Simulation summary

According to GGA-PBEsol, a (0001) film of Cu3Sn (about 8 Å thick) has an electronic DOS in a window of about ±0.2 eV centered on the Fermi energy of 0.282 states/eV per atom.